Computed values

formula, case, theory, remark, "highest occupied level of the slab (before the step, relative to vacuum) [eV]", "lowest unoccupied level of the slab (before the step, relative to vacuum) [eV]", "change in the cell's outward dipole (at the transition state, from the surface before the step) [e Å]"
"hydroxylated α-cristobalite SiO2(101) (single silanols, 4.9 OH/nm²)", "reaction Zn-O-H* + ZnEt2 → Zn-O-ZnEt* + C2H6 (next cycle's ligand exchange; following O-H* + ZnMe2 → O-ZnMe* + CH4 and then O-ZnMe* + H2O → O-Zn(OH)* + CH4; the grafted Zn is bonded to one O and one OH of the surface), A_cell = 1.63 nm²", r²SCAN+rVV10, the reference surface relaxed to a lower form, -7.56, -1.81, -0.22